Calculated properties

formula  system  functional  remark  result
one zinc atom incorporated at the ruthenium lattice site 2.2 Å below the ruthenium/silicon-terminated (110) surface of RuSi with the CsCl-type structure  -  rev-vdW-DF2  -  Zn height above the topmost atoms of the clean surface -2.08 Å; off-site displacement of Zn 0.13 Å; Zn–Si nearest-neighbour distance 2.60 Å; Zn–Ru nearest-neighbour distance 2.68 Å; AIM atomic charge q_Zn 0.29 e; greatest distance moved by a host atom 0.32 Å
a-HfO2  one Kr atom, solute at rest in its lowest-energy site in one amorphous cell, centred 2.45 Å from the nearest atom of the solute-free host, minimum solute–host separation r(Kr–O) = 2.68 Å  r²SCAN+rVV10  a learned potential made the glass  maximum guest harmonic frequency in the frozen-host approximation 180 1/cm; harmonic wavenumber ν̃ of the 2nd highest guest mode in a rigid glass matrix 130 1/cm; guest harm. vib. freq. (3rd highest, glass fixed) 90 1/cm
pair of neutral S and Cs atoms in vacuum  lowest state identified, atoms colliding head-on, vs. initial relative kinetic energy  scalar-relativistic LDA  not checked against measurements  minimum approach distance at an energy of 1 eV 1.959 Å; minimum approach distance at an energy of 3 eV 1.863 Å; minimum approach distance at an energy of 10 eV 1.667 Å; minimum approach distance at an energy of 30 eV 1.426 Å; minimum approach distance at an energy of 100 eV 1.133 Å; minimum approach distance at an energy of 300 eV 0.842 Å
loss of a C atom from CH3C(C)C(C)(CH3)O* to the Ru(0001) surface, leaving CH3C(C)C(CH3)O* + C*  -  harmonic transition-state theory on optB88-vdW//rev-vdW-DF2  the same calculation in rev-vdW-DF2 missed its lab check on barriers  log10 kf(200 °C) in s⁻¹ 6.1; log10 kf(300 °C) in s⁻¹ 7.4; log10 kf(400 °C) in s⁻¹ 8.4; base-10 logarithm of the per-site reverse rate constant in s⁻¹ at 300 °C and unit coverages 0.8